compound	case	method	length of the new Si-Cl bond in the product [Å]
Si(100)-(2×1) slab fully Cl-capped at the dimers, one Cl per dimer atom	etch step (*Ge)(*Si)(*SiCl)SiCl + Cl(g) → (*Ge)(*SiCl)SiCl2 + *Si• (Cl• breaking the Si-Si back bond; Ge in place of one of the site's Si neighbours), 1.18 nm² cell	r²SCAN+rVV10	2.08